DFT results

compound	system	method	remark	binding energy Eb of the cobalt 2p3/2 level with respect to the Fermi energy after calibration to one experimental line [eV]
bare Co(0001) slab	surface Co atom (bonded to 9 Co, and to Si and Cl of the adsorbate; 0.2 Å above the adsorbate-free surface's top heavy atom) beside reacted Si(nPr)Cl3 (split into C3H7ClSi (on Co) and 2 × Cl (on Co)), adsorbed at a surface density of 1.19 × 10¹⁴ per cm²	r2SCAN ΔSCF on r2SCAN+rVV10 geometries	its lab check passed, but had no case like this; its calibration, in a metal, may not carry over; other products may be lower; about the mean of a spin-split line	778.25